Computed values

transition-state theory on rev-vdW-DF2//r2SCAN+rVV10 predicts that the reaction [C8H18O3P]* + Ru(tmm)(CO)3 → [C8H18O3P]Ru(tmm)(CO)2* + CO (Ru(tmm)(CO)3 = tricarbonyl(trimethylenemethane)ruthenium) at a full inhibitor layer of octylphosphonic acid (bound by OctPO3H2 → PC8H18O3* + ½ H2; 5.0 per nm²), less one molecule per cell, on bare TiN(100) (1.78 nm² cell, gas at 10 Pa) (remark: not checked against measurements; from a constrained structure, not a true saddle; its electronic state is in doubt; the final products' energy is unknown; with estimated vibrations) has a log10 of the net rate per site in s⁻¹, ignoring competing reactions (150 °C) of -45.8, a log10 of the net rate per site in s⁻¹, ignoring competing reactions (250 °C) of -37.5 and a log10 of the net rate per site in s⁻¹, ignoring competing reactions (350 °C) of -31.8.
transition-state theory on rev-vdW-DF2//r2SCAN+rVV10 predicts that the reaction O-H* + HfCl4 → O-HfCl3* + HCl at a full inhibitor layer of dichlorodimethylsilane (bound by SiMe2Cl2 + H* → SiC2H6Cl* + HCl; 3.3 per nm²), less one molecule per cell, on amorphous HfO2 with 6.7 OH per nm² (1.19 nm² cell, gas at 10 Pa) (remark: not checked against measurements; one patch of a glass that a learned potential made; with estimated vibrations) has a log10 of the net rate per site in s⁻¹, ignoring competing reactions (150 °C) of -2.2, a log10 of the net rate per site in s⁻¹, ignoring competing reactions (250 °C) of -2.0 and a log10 of the net rate per site in s⁻¹, ignoring competing reactions (350 °C) of -1.8.
transition-state theory on r2SCAN+rVV10 predicts that the reaction [C8H17O3P]H* + HfCl4 → [C8H17O3P]HfCl3* + HCl at a full inhibitor layer of octylphosphonic acid (bound by OctPO3H2 + OH* → PC8H18O3* + H2O; 4.1 per nm²) on amorphous SiO2 film surface with an areal OH density of 4.1/nm² (in-plane cell area 1.45 nm², pressure of the gas 10 Pa) (remark: not checked against measurements; a chelated product may be lower; a higher saddle may lie on the way; from a constrained structure, not a true saddle; one patch of a glass that a learned potential made; the separated products may be too high; the slab has a lower form; the top may be a constrained point on the way into the layer; with estimated vibrations) has a log10 of the net rate per site in s⁻¹, ignoring competing reactions (150 °C) of -2.3, a log10 of the net rate per site in s⁻¹, ignoring competing reactions (250 °C) of -2.0 and a log10 of the net rate per site in s⁻¹, ignoring competing reactions (350 °C) of -1.7.
transition-state theory on rev-vdW-DF2//r2SCAN+rVV10 gives the reaction [C6H5N]H* + HfCp(OMe)3 → [C6H5N]Hf(C5H5)(OMe)2* + MeOH (HfCp(OMe)3 = (cyclopentadienyl)trimethoxohafnium) at a full inhibitor layer of aniline (bound by aniline → C6H6N* + ½ H2; 2.7 per nm²) on bare W(110) surface (in-plane cell area 1.48 nm², pressure of the gas 10 Pa) (remark: not checked against measurements; with estimated vibrations) a log10 of the net rate per site in s⁻¹, ignoring competing reactions (150 °C) of -9.3, a log10 of the net rate per site in s⁻¹, ignoring competing reactions (250 °C) of -9.0 and a log10 of the net rate per site in s⁻¹, ignoring competing reactions (350 °C) of -8.7.
transition-state theory on rev-vdW-DF2//r2SCAN+rVV10 predicts that the reaction RuO4 → RuO3* + O* at a full inhibitor layer of (dimethylamino)dimethyl(octyl)silane (bound by SiMe2(nOct)(NMe2) → SiC12H28N* + ½ H2; 1.9 per nm²) on bare Ru(0001) surface (in-plane cell area 1.57 nm², pressure of the gas 10 Pa) (remark: not checked against measurements; an unconfirmed saddle; its electronic state is in doubt; the adsorbed precursor is ionized, so this holds only at about one per cell; with estimated vibrations) has a log10 of the net rate per site in s⁻¹, ignoring competing reactions (150 °C) of 4.3, a log10 of the net rate per site in s⁻¹, ignoring competing reactions (250 °C) of 4.3 and a log10 of the net rate per site in s⁻¹, ignoring competing reactions (350 °C) of 4.2.
transition-state theory on ωB97M-V//r2SCAN+rVV10 gives the reaction Ru(acac)2(CO)2 → Ru(acac)2(CO)* + CO (Ru(acac)2(CO)2 = bis(acetylacetonato)dicarbonylruthenium) on amorphous Al2O3 film surface with an areal OH density of 7.2/nm² (in-plane cell area 2.22 nm², pressure of the gas 10 Pa) (remark: r2SCAN+rVV10 missed its lab check on sticking probabilities; a higher saddle may lie on the way; an unconfirmed saddle; an upper limit; one patch of a glass that a learned potential made; the slab has a lower form; with estimated vibrations) a log10 of the net rate per site in s⁻¹, ignoring competing reactions (150 °C) of -3.9, a log10 of the net rate per site in s⁻¹, ignoring competing reactions (250 °C) of -3.4, a log10 of the net rate per site in s⁻¹, ignoring competing reactions (350 °C) of -3.3 and a log10 of the net rate per site in s⁻¹, ignoring competing reactions (450 °C) of -3.3.
transition-state theory on r2SCAN+rVV10 predicts that the reaction Ru(tmm)(CO)3 → Ru(tmm)(CO)2* + CO (Ru(tmm)(CO)3 = tricarbonyl(trimethylenemethane)ruthenium) at a full inhibitor layer of aniline (bound by aniline + OH* → C6H6N* + H2O; 2.7 per nm²), less one molecule per cell, on a-MoO3 surface (4.1 OH nm⁻²) representing the native oxide of molybdenum (in-plane cell area 1.46 nm², pressure of the gas 10 Pa) (remark: not checked against measurements; a structure isn't fully relaxed; from a constrained structure, not a true saddle; one patch of a glass that a learned potential made; with estimated vibrations) has a log10 of the net rate per site in s⁻¹, ignoring competing reactions (150 °C) of -13.0, a log10 of the net rate per site in s⁻¹, ignoring competing reactions (250 °C) of -10.4 and a log10 of the net rate per site in s⁻¹, ignoring competing reactions (350 °C) of -8.7.
transition-state theory on rev-vdW-DF2//r2SCAN+rVV10 gives the reaction C8H18O3P* → C8H17* + HO3P* at a full inhibitor layer of octylphosphonic acid (bound by OctPO3H2 → PC8H18O3* + ½ H2; 5.4 per nm²) on bare Cu(111) surface (1.48 nm² surface unit cell) (remark: r2SCAN+rVV10 missed its lab check on layers' densities and losses; a higher saddle may lie on the way; a surface atom is also pulled from its site; an unconfirmed saddle; faster ways of decomposing weren't searched; other bonds change too; the product can fall back, so it assumes a further step that takes 1 s; the products may lie far above their lowest places; with estimated vibrations) a log10 of the net rate per site in s⁻¹, ignoring competing reactions (150 °C) of -28.5, a log10 of the net rate per site in s⁻¹, ignoring competing reactions (250 °C) of -23.1, a log10 of the net rate per site in s⁻¹, ignoring competing reactions (350 °C) of -19.4 and a log10 of the net rate per site in s⁻¹, ignoring competing reactions (450 °C) of -16.7.
transition-state theory on rev-vdW-DF2//r2SCAN+rVV10 predicts that the reaction O-H* + Hf(NMe2)4 → O-Hf(NMe2)3* + HNMe2 (Hf(NMe2)4 = tetrakis(dimethylamido)hafnium) at a full inhibitor layer of bis(dimethylamino)dimethylsilane (bound by SiMe2(NMe2)2 + H* → SiC4H12N* + C2H7N; 2.8 per nm²) on wurtzite CoO(0001) with 5.7 bridging OH per nm² (a model of cobalt's native oxide) (1.40 nm² cell, gas at 10 Pa) (remark: not checked against measurements; from a constrained structure, not a true saddle; the final products' energy is unknown; this method nearly closes the oxide's gap; with estimated vibrations) has a log10 of the net rate per site in s⁻¹, ignoring competing reactions (150 °C) of -68.8, a log10 of the net rate per site in s⁻¹, ignoring competing reactions (250 °C) of -56.7 and a log10 of the net rate per site in s⁻¹, ignoring competing reactions (350 °C) of -48.4.
transition-state theory on optB88-vdW//r2SCAN+rVV10 predicts that the reaction MoO2Cl2 → MoO2Cl* + Cl* at a full inhibitor layer of phenylphosphonic acid (bound by PhPO3H2 → PC6H6O3* + ½ H2; 2.0 per nm²) on bare Mo(110) surface (in-plane cell area 1.54 nm², pressure of the gas 10 Pa) (remark: not checked against measurements; an unconfirmed saddle; other bonds change too; the product can fall back, so it assumes a further step that takes 1 s; with estimated vibrations) has a log10 of the net rate per site in s⁻¹, ignoring competing reactions (250 °C) of -7.1, a log10 of the net rate per site in s⁻¹, ignoring competing reactions (400 °C) of -5.5 and a log10 of the net rate per site in s⁻¹, ignoring competing reactions (550 °C) of -5.2.